DFT-HSE06 run on chalcopyrite-type zinc silicon phosphide, Hg(Zn), 1 of 10 replaced finished: computed widest gap near the Fermi level = 2.011 eV, computed gap between filled and empty levels = 2.011 eV; vs measured: undoped ZnSiP2 (chalcopyrite, I-42d): band gap 2.07 eV (pseudodirect)